First-principles data

When Al7N5As2 (R3m) is calculated with mTASK, the DOS within ~0.4 eV of EF is 0.163 states/eV per atom.

We ran DFT (PBEsol) on PdNiYb2Sb2 (P-4m2) (on the lattice of Yb2PdPtSb2) and found that its average nearest-neighbor distance is 2.794 Å and its ⟨dNN⟩ (Ni site, 8-fold coordination) is 2.789 Å.

When Y5Ge3 (P63/mcm) (at 1.5 GPa) is calculated with DFT-LDA, the DOS within ~0.4 eV of EF is 0.634 states/eV per atom.

We ran r2SCAN+rVV10 on TiMn2ZnO6 (R3) (+1.5% biaxial strain in the (0001) plane) (remark: doubtful) and found that its hole effective mass mh* harmonically averaged over directions is 3.168 m0.